SrCuBiS3 (space group Cmcm) was studied in DFT-LDA (remark: doubtful: it includes the strain energy of another functional's geometry), where its formation energy equals -1.0 eV/atom.
NbWC₂ (space group No. 160) was studied in RPA@r2SCAN, where its formation energy equals -0.3 eV/atom.
Th₄SiGe₃Se₄ (space group No. 12) was studied in GGA-PBEsol, where its formation energy equals -1.3 eV/atom.
Within PET-OMAD-S+D3(BJ) (machine-learned potential), Ca₄P₂ClBr (space group No. 10) is found to have a formation energy of -1.8 eV/atom.
Nb₂S₅ (space group No. 12) was studied in r²SCAN (remark: doubtful: it relaxed to a cell whose proportions differ from the given one's by over 8%), where its formation energy equals -0.8 eV/atom.
Within GGA-PBEsol, YLiSTe (space group No. 156) is found to have a formation energy of -1.6 eV/atom.
Within GGA-PBEsol, AgAsN₂ (space group No. 122) is found to have a formation energy of 0.5 eV/atom.
Within r²SCAN, In₂Ir₂YMg (space group No. 164) is found to have a formation energy of -0.5 eV/atom.
Within SevenNet-l3i5 (machine-learned potential), NiAsS (space group Pmn21) is found to have a formation energy of -0.3 eV/atom.
Pt₃NiRu₄P₄ (space group No. 215) was studied in GGA-PBEsol, where its formation energy equals -0.5 eV/atom.
Within HSE, GaInSbAs (space group No. 9) is found to have a formation energy of -0.3 eV/atom.
PdBaO₃ (space group No. 12) was studied in DFT-LDA (remark: doubtful: it includes the strain energy of another functional's geometry), where its formation energy equals -1.8 eV/atom.
Within DFT-LDA, BaNiO3 (space group P63mc) (remark: doubtful) is found to have a formation energy of -2.1 eV/atom.
SnZnCuAgTe₄ (space group No. 82) was studied in r²SCAN, where its formation energy equals -0.3 eV/atom.
Mo₃N (space group No. 182) was studied in r2SCAN+SOC, where its formation energy equals -0.2 eV/atom.
CuNiZr₄ (space group No. 97) was studied in WC (remark: doubtful: it includes the strain energy of another functional's geometry), where its formation energy equals -0.2 eV/atom.